Q: What does HSE give for Au<sub>2</sub>HfAl (Fm-3m, No. 225) (r²SCAN geometry) (remark: the lattice has imaginary phonons at 295 K in one or more functionals)?
A: The ρ₀λ product (constant mean free path approximation) is 13.6 ×10⁻¹⁶ Ω m².

Task: estimate the GGA-PBEsol result for KHg<sub>2</sub> (Imma, No. 74) (structure optimized with r2SCAN, axes chosen so that c > b > a).
Answer: product of bulk resistivity and electron mean free path for current along a, with constant mean free path 17.3 ×10⁻¹⁶ Ω m², product of bulk resistivity and electron mean free path for current along b, with constant mean free path 16.0 ×10⁻¹⁶ Ω m², (ρ₀λ)_c, constant mean free path 21.4 ×10⁻¹⁶ Ω m² and ρλ (constant λ, from direction-averaged σ) 17.9 ×10⁻¹⁶ Ω m²